First-principles data

We ran HSE06 on a Fe interstitial defect (Fe_i) in β-N4Si3 (spin-polarized, total moment 4 μB at charge state +2 and 3 μB at charge state +1) (remark: such values missed their lab check) and found that its emission width at 0 K (electron capture at charge +2) is 0.55 eV and its emission width at 0 K (hole capture at charge +1) is 0.56 eV. We ran HSE06 on Cu substituting for Si (Cu_Si) in 4H-CSi (Si_h site, net magnetic moment 2 μB when the charge is -1 and 1 μB when it is -2) (remark: such values missed their lab check) and found that its emission width at 0 K (electron capture at charge -1) is 0.34 eV and its emission width at 0 K (hole capture at charge -2) is 0.34 eV. We ran HSE06 on Os substituting for Hf (Os_Hf) in monoclinic HfO2 (P2_1/c, monoclinic) (spin-polarized, total moment 2 μB at charge state 0 and 1 μB at charge state -1) (remark: the host also self-traps holes; such values missed their lab check) and found that its emission width at 0 K (hole capture at charge -1) is 0.51 eV. We ran HSE06 on Re substituting for Si (Re_Si) in α-quartz O2Si (M_tot = 1 μ_B at q = 0, M_tot = 2 μ_B at q = -1, metastable state at q = -1) (remark: such values missed their lab check) and found that its emission width at 0 K (hole capture at charge -1) is 0.63 eV. When Zn substituting for La (Zn_La) in A-type La2O3 (spin-polarized, total moment 1 μB at charge state -2 and 0 μB at charge state -3) is calculated with HSE06 (remark: one charge is never the lowest (negative U); the host also self-traps holes; such values missed their lab check), the emission width at 0 K (hole capture at charge -3) is 0.46 eV. We ran DD-r2SCAN on an Ir interstitial defect (Ir_i) in diamond cubic Si (Fd-3m, cubic) (spin-polarized, total moment 0 μB at charge state +1 and 1 μB at charge state 0) (remark: the spin is unsure; such values missed their lab check) and found that its emission width at 0 K (electron capture at charge +1) is 0.09 eV and its emission width at 0 K (hole capture at charge 0) is 0.08 eV. When Pt substituting for Ga (Pt_Ga) in ZB AsGa (spin-polarized, total moment 2 μB at charge state +1 and 3 μB at charge state 0) is calculated with DD-r2SCAN (remark: the spin is unsure; such values missed their lab check), the emission width at 0 K (electron capture at charge +1) is 0.10 eV and the emission width at 0 K (hole capture at charge 0) is 0.08 eV. When a vacant Ga site (Va_Ga) in beta-Ga2O3 (Ga site with 4 O ligands, mean bond length 1.84 Å, net spin moment 2 μB when the charge is -1 and 1 μB when it is -2, metastable geometry at charge -2) is calculated with HSE06 (remark: one charge is never the lowest (negative U); the host also self-traps holes; such values missed their lab check), the emission width at 0 K (hole capture at charge -2) is 0.54 eV. When a Ru interstitial defect (Ru_i) in wurtzite GaN (P6_3mc, hexagonal) (M_tot = 1 μ_B at q = +1, M_tot = 0 μ_B at q = 0, metastable state at q = +1) is calculated with r²SCAN (remark: one charge is never the lowest (negative U); the spin is unsure; such values missed their lab check), the emission width at 0 K (hole capture at charge 0) is 0.38 eV. When S substituting for O (S_O) in monoclinic O2Zr (P2_1/c, monoclinic) (3-fold Zr-coordinated O site, mean distance 2.09 Å, total magnetic moment 1 μB for q = +1 and 0 μB for q = 0) is calculated with HSE06 (remark: it has rearranged away from the named sites; one charge is never the lowest (negative U); such values missed their lab check), the emission width at 0 K (electron capture at charge +1) is 0.61 eV. When Rh substituting for Al (Rh_Al) in alpha-Al2O3 (spin-polarized, total moment 0 μB at charge state 0 and 1 μB at charge state -1) is calculated with DD-r2SCAN (remark: such values missed their lab check), the emission width at 0 K (electron capture at charge 0) is 0.81 eV and the emission width at 0 K (hole capture at charge -1) is 0.80 eV. We ran HSE06 on Pt substituting for Hf (Pt_Hf) in ordered Hf0.5Zr0.5O2 (Pc, monoclinic) (M_tot = 1 μ_B at q = -1, M_tot = 0 μ_B at q = -2, metastable state at q = -1) (remark: the host also self-traps holes; such values missed their lab check) and found that its emission width at 0 K (hole capture at charge -2) is 0.47 eV. When the complex formed by C substituting for Si and a vacant Si site (C_Si–Va_Si) in zincblende Si0.5Ge0.5 (ordered-alloy cell, N↑ − N↓ equivalent to 1 μB with defect charge -1 and 0 μB with defect charge -2) is calculated with HSE06 (remark: the spin is unsure; the same atoms are lower as another defect; a lower electronic state was found; such values missed their lab check), the emission width at 0 K (electron capture at charge -1) is 0.10 eV and the emission width at 0 K (hole capture at charge -2) is 0.09 eV. When a gallium–oxygen divacancy (Va_Ga–Va_O) in GaInO4Zn (P2/m, monoclinic) (ordered cations, at the O site with nearest neighbours 2 Ga + 2 Zn (d_avg = 1.99 Å), spin moment 1 μB in the 0 charge state and 0 μB in the -1 charge state) is calculated with r²SCAN (remark: such values missed their lab check), the emission width at 0 K (electron capture at charge 0) is 0.37 eV. We ran r²SCAN on a vacant Al site (Va_Al) in wurtzite AlN (spin-polarized, total moment 3 μB at charge state 0 and 2 μB at charge state -1) (remark: such values missed their lab check) and found that its emission width at 0 K (electron capture at charge 0) is 0.41 eV and its emission width at 0 K (hole capture at charge -1) is 0.48 eV. We ran DD-r2SCAN on the Ge–vacancy pair (Ge_C–Va_C) in C (Fd-3m, cubic) (spin-polarized, total moment 1 μB at charge state -1 and 0 μB at charge state -2) (remark: such values missed their lab check) and found that its emission width at 0 K (electron capture at charge -1) is 0.18 eV and its emission width at 0 K (hole capture at charge -2) is 0.18 eV.